With r2SCAN+rVV10, we obtain for C24H20BNa [I-42m] (remark: has imaginary modes) a high-frequency edge of the phonon DOS of 3196 cm^-1. Calculations on cubic Ca6GeO8 [Fm-3m, #225] with r²SCAN yield a high-frequency edge of the phonon DOS of 597 cm^-1, a zone-center wavenumber ν_LO of the highest longitudinal mode of 597 cm^-1, a DOS-weighted average phonon frequency ω_av of 321 cm^-1, a Debye temperature Θ_D based on the mean phonon frequency ⟨ω⟩ of 615 K, a width of the largest phonon bandgap of 0 cm^-1 and a zero-point energy (ZPE) of 59.6 meV/atom.